Simulation summary

crystal & symmetry & case & functional & computed gap between filled and empty levels [eV] & net spin moment of the cell [μB] & largest spin moment on one atom [μB] \\
\hline
MgCu$_2$O$_4$ & I4$_1$/amd, no. 141 & neutral V$_{\mathrm{Mg}}$ defect, 28-atom cell & HSE06 hybrid DFT & 0.757 & 2 & 0.439 \\